Relaxed structures from a DFT study of these cases:
- bulk polar (Pca21) Hf0.5Zr0.5O2; ordered alloy, stress-free
- bulk CsCl-type RuAl; stress-free
- a shorted capacitor of polar (Pca21) Hf0.5Zr0.5O2 (001) between RuAl(110) electrodes; 8 cation planes thick, ordered alloy, CsCl-type RuAl strained to fit the film, abrupt single-domain model

They can include metastable forms, forms that only their symmetry keeps from distorting, and reference structures, such as a clean host or a free molecule. Many lattices were held, and may come from another functional. Learned potentials proposed many of the starting structures, and made any amorphous part.

A periodic stack of film and electrode (30 Al, 24 Hf, 3 N, 93 O, 30 Ru and 24 Zr atoms), relaxed in r2SCAN+rVV10 with its third lattice vector free:
204
Lattice="5.2453 0 0 0.0046 15.1053 0 -0.439 5.9343 30.98" pbc="T T T"
Zr 2.461 12.612 0.007
Hf 5.008 15.016 0.121
O 3.404 10.976 0.65
O 0.768 1.592 0.708
O 3.516 6.035 0.705
O 0.825 6.643 0.669
O 0.746 11.639 0.719
O 3.364 0.954 0.763
O 4.081 3.557 1.177
O 1.44 4.029 1.155
O 4.064 8.643 1.212
O 1.373 14.04 1.164
O 1.404 9.017 1.266
O 4.014 13.589 1.282
Hf 0.201 2.602 2.469
Zr 2.854 4.978 2.456
Hf 0.208 7.633 2.487
Zr 2.823 9.984 2.519
Hf 0.187 12.656 2.523
Zr 2.785 15.024 2.528
O 4.578 0.907 3.2
O 1.936 1.622 3.214
O 4.598 5.954 3.23
O 1.962 6.662 3.187
O 4.587 10.974 3.227
O 1.968 11.703 3.182
O 3.885 3.586 3.731
O 1.248 3.98 3.725
O 1.23 14.039 3.745
O 3.892 8.606 3.752
O 1.245 9 3.771
O 3.878 13.656 3.777
Zr 2.482 2.609 5.022
Hf 5.115 4.929 5.017
Zr 2.49 7.62 5.038
Hf 5.111 9.959 5.041
Zr 2.491 12.659 5.044
Hf 5.102 15.018 5.03
O 0.713 1.611 5.734
O 3.36 5.913 5.724
O 0.728 6.624 5.749
O 3.341 10.935 5.704
O 0.711 11.673 5.72
O 3.342 15.986 5.695
O 4.061 3.569 6.289
O 1.417 3.974 6.283
O 4.062 8.593 6.295
O 1.419 8.996 6.298
O 4.059 13.64 6.291
O 1.414 14.042 6.276
Hf 0.202 2.609 7.557
Zr 2.824 4.944 7.566
Hf 0.205 7.634 7.562
Zr 2.826 9.982 7.567
Hf 0.202 12.679 7.551
Zr 2.819 15.026 7.556
O 1.966 1.648 8.224
O 4.606 10.961 8.238
O 1.977 11.713 8.205
O 4.598 16.006 8.232
O 4.581 5.95 8.296
O 1.96 6.657 8.261
O 3.891 3.577 8.837
O 1.247 3.986 8.826
O 3.9 8.604 8.825
O 1.256 9.004 8.827
O 3.898 13.644 8.807
O 1.252 14.053 8.804
Zr 2.468 2.595 10.1
Hf 5.102 4.929 10.101
Zr 2.499 7.632 10.099
Hf -0.133 9.97 10.08
Zr 2.488 12.672 10.076
Hf 5.102 15.014 10.071
O 3.333 10.923 10.715
O 0.703 11.694 10.725
O 3.316 15.963 10.705
O 0.679 16.749 10.74
O 3.362 5.928 10.825
O 0.737 6.617 10.838
O 4.044 13.634 11.33
O 1.404 14.059 11.318
O 4.042 3.577 11.389
O 1.397 3.984 11.364
O 4.071 8.596 11.359
O 1.425 8.997 11.356
Hf 0.192 2.598 12.621
Zr 2.798 4.94 12.642
Hf 0.218 7.639 12.623
Zr 2.848 10.002 12.605
Hf 0.214 12.683 12.569
Zr 2.82 15.028 12.599
O 4.645 10.944 13.232
O 2.016 11.759 13.153
O 4.627 15.949 13.183
O 2.009 16.815 13.154
O 4.567 5.974 13.443
O 1.962 6.657 13.377
O 1.262 14.065 13.845
O 1.24 4.01 13.909
O 3.936 8.605 13.887
O 1.274 9.015 13.885
O 3.931 13.61 13.85
O 3.879 3.574 13.951
Zr 2.527 7.718 15.149
Zr 2.504 12.665 15.063
Hf -0.2 14.966 15.106
Zr 2.39 17.624 15.133
Hf 5.011 4.876 15.191
Hf -0.165 9.987 15.151
O 3.201 15.848 15.522
O 3.258 10.87 15.609
O 0.734 11.721 15.648
O 0.549 16.761 15.562
O 3.601 6.121 16.074
O 1.043 6.425 16.058
O 1.168 3.853 16.427
O 1.33 9.022 16.372
O 1.319 14.036 16.362
O 3.766 3.605 16.539
O 4.054 8.588 16.459
O 3.963 13.535 16.475
Zr 2.352 5.158 17.44
Hf 0.293 12.599 17.52
Zr 2.712 14.931 17.625
Hf 0.008 17.636 17.603
Hf 0.276 7.646 17.686
Zr 2.818 9.953 17.656
O 4.703 10.83 17.837
O 4.471 15.847 17.918
O 1.746 16.638 18.046
N 0.576 5.651 18.625
N 2.022 11.742 18.618
N 2.057 8.093 18.715
Ru 1.988 13.617 19.824
Ru 0.53 3.871 19.861
Ru 2.186 6.25 19.899
Ru 3.758 8.565 19.942
Ru 0.274 11.196 19.852
Al 1.377 16.319 19.939
Ru 4.005 16.306 19.947
Al 4.709 6.206 20.103
Al 3.15 18.806 20.081
Al 1.075 8.815 20.205
Al 2.975 11.224 20.214
Al 4.657 13.743 20.157
Al 2.968 15.017 22.013
Ru 0.38 15.056 22.025
Ru 2.166 17.542 22
Al 4.805 17.611 22.04
Al 1.259 4.985 22.103
Ru 3.853 5.003 22.078
Ru 0.316 7.486 22.112
Ru 2.035 10.027 22.128
Al 4.663 9.975 22.089
Al 1.183 12.507 22.09
Ru 3.833 12.49 22.12
Al 2.935 7.506 22.152
Al 4.737 6.215 24.148
Ru 2.09 13.79 24.104
Al 1.258 16.306 24.134
Ru 3.886 16.271 24.099
Ru 0.392 18.806 24.135
Al 3.007 18.762 24.123
Ru 2.115 6.214 24.16
Al 1.216 8.742 24.167
Ru 3.828 8.751 24.163
Ru 0.332 11.248 24.171
Al 2.956 11.283 24.196
Al 4.723 13.772 24.169
Al 2.98 15.024 26.121
Ru 0.359 7.472 26.177
Al 2.976 7.485 26.228
Ru 2.095 10.006 26.238
Al 4.689 9.97 26.196
Al 1.21 12.543 26.206
Ru 2.147 17.546 26.229
Al 4.766 17.535 26.194
Al 1.28 20.072 26.188
Ru 3.895 20.05 26.194
Ru 3.804 12.511 26.288
Ru 0.333 15.027 26.25
Al 4.63 6.362 28.08
Al 1.288 8.617 28.095
Ru 3.708 16.321 28.248
Ru 2.103 6.136 28.316
Ru 3.87 8.822 28.346
Ru 0.218 11.216 28.252
Al 2.801 11.32 28.339
Al 4.79 13.634 28.269
Ru 2.085 13.88 28.268
Al 1.062 16.326 28.292
Ru 0.608 18.762 28.273
Al 3.232 18.825 28.258
O 0.357 20.679 29.41
O 0.468 9.386 29.582
O 3.778 14.484 29.56
O 2.992 10.143 29.787
O 1.131 15.183 29.77
O 3.116 19.938 29.799
Zr 2.082 8.561 30.93
Hf 4.723 10.887 30.899
Zr 2.07 13.612 30.976
Hf 4.706 15.894 30.953

A periodic stack of film and electrode (30 Al, 24 Hf, 3 N, 93 O, 30 Ru and 24 Zr atoms), relaxed in r2SCAN+rVV10 with its third lattice vector free:
204
Lattice="5.2453 0 0 0.0046 15.1053 0 -0.3864 1.567 30.9778" pbc="T T T"
Hf 5.113 4.862 0.018
Zr 2.509 7.589 0.14
Hf 5.033 9.958 0.054
O 3.425 0.938 0.578
O 0.824 1.634 0.717
O 0.721 6.625 0.685
O 3.348 11.013 0.727
O 0.74 11.653 0.698
O 3.435 5.925 0.777
O 4.039 13.632 1.069
O 1.359 9.026 1.207
O 1.427 14.077 1.168
O 4.061 3.55 1.268
O 1.413 4.002 1.297
O 4.023 8.58 1.307
Hf 0.162 12.686 2.436
Zr 2.831 15.066 2.419
Hf 0.247 2.608 2.527
Hf 0.18 7.619 2.53
Zr 2.782 10.016 2.526
Zr 2.841 4.943 2.57
O 4.597 0.912 3.168
O 1.981 1.632 3.219
O 1.971 6.682 3.178
O 4.555 11.003 3.213
O 1.903 11.706 3.186
O 4.598 5.944 3.286
O 3.858 13.673 3.674
O 1.223 14.054 3.701
O 3.918 3.565 3.803
O 1.268 3.984 3.819
O 3.868 8.631 3.786
O 1.219 9.005 3.763
Hf 5.087 9.985 5.031
Zr 2.47 12.683 4.991
Hf 5.113 15.015 4.988
Zr 2.49 2.604 5.075
Hf 5.108 4.93 5.084
Zr 2.483 7.638 5.054
O 3.354 0.887 5.704
O 0.713 1.605 5.749
O 3.335 5.912 5.74
O 3.324 10.955 5.692
O 0.708 11.685 5.713
O 0.716 6.64 5.758
O 4.059 13.646 6.241
O 1.414 14.052 6.245
O 4.048 3.57 6.34
O 1.408 3.971 6.344
O 4.049 8.607 6.306
O 1.402 9.01 6.295
Hf 0.189 12.678 7.522
Zr 2.812 15.028 7.538
Hf 0.201 2.614 7.588
Zr 2.817 4.96 7.606
Hf 0.191 7.65 7.573
Zr 2.812 9.99 7.561
O 4.588 10.971 8.232
O 1.961 11.721 8.19
O 4.579 0.918 8.256
O 1.953 1.636 8.274
O 4.589 5.94 8.288
O 1.955 6.677 8.256
O 3.884 8.608 8.832
O 1.242 9.02 8.831
O 3.885 13.657 8.783
O 1.24 14.057 8.767
O 3.892 3.58 8.871
O 1.243 3.982 8.879
Zr 2.485 12.656 10.049
Zr 2.475 2.627 10.133
Hf 5.091 4.948 10.131
Zr 2.466 7.644 10.114
Hf 5.081 9.969 10.084
Hf 5.121 15.017 10.05
O 3.361 0.905 10.749
O 3.307 10.921 10.709
O 0.673 11.711 10.687
O 3.318 5.903 10.787
O 0.69 6.663 10.788
O 0.725 1.595 10.863
O 4.062 13.668 11.309
O 1.422 14.049 11.269
O 4.05 3.572 11.422
O 1.399 3.993 11.425
O 4.023 8.593 11.368
O 1.382 9.026 11.367
Hf 0.189 12.645 12.532
Zr 2.79 15.054 12.543
Hf 0.189 7.664 12.63
Zr 2.826 9.978 12.638
Hf 0.226 2.632 12.673
Zr 2.833 4.981 12.675
O 2.005 11.773 13.088
O 4.621 10.916 13.181
O 2.001 1.676 13.329
O 4.626 5.912 13.316
O 1.974 6.717 13.253
O 4.543 0.961 13.394
O 1.233 14.08 13.748
O 3.867 13.671 13.821
O 3.92 8.575 13.915
O 1.237 9.04 13.914
O 3.942 3.567 13.983
O 1.289 4.006 14.009
Zr 2.446 12.631 15.014
Hf -0.159 14.918 15.054
Zr 2.499 2.692 15.223
Hf 5.034 4.983 15.226
Zr 2.437 7.675 15.159
Hf 5.049 9.974 15.18
O 3.159 10.806 15.465
O 0.561 11.807 15.453
O 3.271 5.922 15.733
O 1.009 1.393 15.773
O 0.697 6.654 15.825
O 1.352 13.992 16.192
O 3.768 1.139 16.265
O 3.95 13.674 16.37
O 3.887 8.544 16.482
O 1.305 9.042 16.467
O 3.915 3.672 16.597
O 1.237 3.892 16.571
Hf 0.023 2.318 17.361
Zr 2.794 10.149 17.542
Hf 0.197 12.641 17.457
Hf 0.107 7.682 17.617
O 4.779 10.694 17.612
Zr 2.595 14.979 17.574
O 2.134 12.052 17.709
Zr 2.639 5.039 17.804
O 1.877 1.752 18.278
O 4.627 5.782 18.27
O 1.914 6.936 18.32
O 0.629 14.481 18.466
Ru 0.332 9.582 19.738
Al 2.988 1.888 19.811
Al 4.924 4.587 19.843
Ru 3.975 14.591 19.767
Ru 0.301 2.171 19.925
Ru 3.828 6.991 19.909
Ru 2.153 11.922 19.871
Al 1.275 7.132 20.12
Al 1.388 14.389 20.129
Ru 2.279 4.426 20.207
Al 4.74 12.052 20.236
Al 2.979 9.512 20.255
Ru 3.822 3.274 21.913
Ru 0.361 5.774 21.983
Al 4.74 8.298 22.017
Al 1.22 10.775 22.027
Al 3.056 13.337 22.009
Ru 2.16 15.841 21.956
Al 4.772 15.846 21.987
Al 1.142 3.2 22.148
Al 3.005 5.874 22.133
Ru 2.099 8.289 22.114
Ru 0.437 13.311 22.118
Ru 3.846 10.817 22.154
Ru 0.357 1.95 24.123
Al 3.004 2.021 24.067
Ru 2.108 4.507 24.098
Al 4.734 4.491 24.115
Al 1.219 6.992 24.143
Ru 3.873 7.024 24.128
Ru 0.372 9.561 24.12
Ru 2.144 12.062 24.116
Al 1.321 14.614 24.104
Ru 3.933 14.598 24.088
Al 2.991 9.531 24.181
Al 4.754 12.079 24.172
Al 1.232 3.223 26.137
Al 2.981 5.747 26.121
Al 4.722 8.28 26.137
Ru 3.845 3.243 26.223
Ru 2.091 8.284 26.208
Al 1.27 10.844 26.16
Ru 3.874 10.822 26.242
Ru 0.44 13.343 26.171
Al 3.045 13.367 26.165
Al 4.75 15.83 26.196
Ru 2.166 15.852 26.165
Ru 0.356 5.744 26.262
Al 4.703 12.24 28.106
Al 1.379 14.543 28.113
Al 2.936 2.011 28.232
Ru 2.13 4.519 28.245
Ru 3.796 6.982 28.209
Al 3.105 9.509 28.232
Ru 0.412 9.561 28.187
Ru 0.325 1.935 28.322
Al 4.791 4.361 28.3
Al 1.079 6.972 28.329
Ru 2.114 12.056 28.349
Ru 3.906 14.701 28.422
O 2.028 8.267 29.262
N 0.546 11.289 29.335
N 3.632 5.266 29.494
N 0.387 15.244 29.547
O 1.061 5.745 29.753
O 3.169 10.48 29.804
Zr 2.051 14.219 30.908
Hf 4.813 16.628 30.938
Zr 2.159 4.268 30.957
